r2SCAN predicts that FeNb4P (P4/mcc, #124) has an ε_2^inter(3 eV) of 19 and an ε_2^inter(5 eV) of 12.
r2SCAN+rVV10 gives SnTiS2 (P3m1, #156) an ε_2^inter(3 eV) of 6.9 and an ε_2^inter(5 eV) of 9.5.